At the vdW-DF2 level, ordered Zr0.5Ti0.5Si2 in F222 (at 2.5 GPa) shows a DOS near EF (about ±0.2 eV) of 0.385 states/eV per atom.
At the r²SCAN level, MnFeCo2Ni4 in Pmm2 (-1% uniaxial strain along [100]) shows a DOS near EF (about ±0.2 eV) of 0.677 states/eV per atom, a DOS spin polarization near EF of -58.90 % and a highest spin moment of any atom of 3.481 μB.
According to GGA-PBE, CSi7 in Cm has a DOS near EF (about ±0.2 eV) of 0.097 states/eV per atom.
At the GGA-PBE level, BaCd2S3 in Cmmm (at 4 GPa) shows a DOS near EF (about ±0.2 eV) of 0.104 states/eV per atom.
According to GGA-PBE, B2 ZrRu has a DOS near EF (about ±0.2 eV) of 0.298 states/eV per atom.
At the PBEsol+SOC level, CdSnAs2 (cadmium tin diarsenide) in R-3m shows a DOS near EF (about ±0.2 eV) of 0.543 states/eV per atom and a mean carrier speed at the Fermi energy of 7.722 10⁵ m/s.
According to GGA-PBEsol, Sn4Ge3Si3 in Imm2 (-0.75% uniaxial strain along [001]) (remark: doubtful) has a DOS near EF (about ±0.2 eV) of 0.080 states/eV per atom.
According to r²SCAN+D3(BJ), CsHgIBr2 in P4/mmm has a DOS near EF (about ±0.2 eV) of 0.107 states/eV per atom.
According to LAK, ordered Pb2Si0.5Ge2.5 in Imm2 has a DOS near EF (about ±0.2 eV) of 0.129 states/eV per atom.
According to RPBE, VBC in P-6m2 (+2.4% biaxial strain in the (11-20) plane) has a DOS near EF (about ±0.2 eV) of 0.601 states/eV per atom and a mean carrier speed at the Fermi energy of 3.993 10⁵ m/s.
According to GGA-PBEsol, a sheet of NbWSe4 has a DOS near EF (about ±0.2 eV) of 0.589 states/eV per atom.
According to DFT-LDA, NbNiGe2Si2 in F222 (on the lattice of HfNiGe2Si2) has a DOS near EF (about ±0.2 eV) of 0.631 states/eV per atom.
At the LAK level, Li2Sn in Fm-3m shows a DOS near EF (about ±0.2 eV) of 0.644 states/eV per atom, a mean carrier speed at the Fermi energy of 6.689 10⁵ m/s, a direction-averaged Drude plasma frequency of 5.709 eV and a ρ0λ averaged over transport directions of 10.76 10⁻¹⁶ Ω m².
According to r²SCAN, Mn2AlP2 in Cmmm has a DOS near EF (about ±0.2 eV) of 0.561 states/eV per atom, a DOS spin polarization near EF of 12.31 % and a highest spin moment of any atom of 2.775 μB.
According to DFT-LDA, LiAgFeTe2 in C2/m (at 6 GPa) (remark: not the ground state) has a DOS near EF (about ±0.2 eV) of 0.994 states/eV per atom, a DOS spin polarization near EF of -66.85 % and a highest spin moment of any atom of 2.568 μB.
According to PBEsol+D3+SOC, Ag2CuSn in P-6m2 (remark: doubtful) has a DOS near EF (about ±0.2 eV) of 0.339 states/eV per atom.